First-principles data

formula	system	functional	min. Pt-Pt bond distance [Å]	maximum bond distance r_max(Pt–Pt) [Å]	interatomic distance of the Pt-C bond (substrate to adsorbate) [Å]
Pt(111) (clean surface)	surface Pt atom (bonded to 9 Pt, and to C of the adsorbate; 0.1 Å above the adsorbate-free surface's top heavy atom; one of 2 alike) beside intact adsorbed acetylacetone (enol), coverage 0.94 per nm²	r2SCAN+rVV10	2.78	2.88	2.13